First-principles data

Ti5CN4 (R-3m), -1% biaxial strain in the (11-20) plane; DFT (PBEsol); near-Fermi-level density of states (DOS, window half-width ≈ 0.2 eV): 0.373 states/eV per atom; total energy per atom referenced to zero strain: 3.761 meV per atom; mean in-plane stress σ∥ (positive = tensile): -6.276 GPa
ordered CdSe0.5Te0.5 (R-3m); DFT (PBE); near-Fermi-level density of states (DOS, window half-width ≈ 0.2 eV): 0.310 states/eV per atom; average Fermi velocity: 4.461 10⁵ m/s